When the band of the Si-O stretch of OH bonded to Si (mixed with the bend of OH bonded to Si; motion of the slab's own bonds; the higher in wavenumber of 2 such; 4 modes per cell) on (101)-oriented alpha-cristobalite SiO₂ with 4.9 Q3 Si-OH surface sites per nm² (1.6 nm² supercell) is calculated with rev-vdW-DF2 (remark: not checked against measurements), the infrared intensity (per cell, field normal to the surface) is 40 km/mol.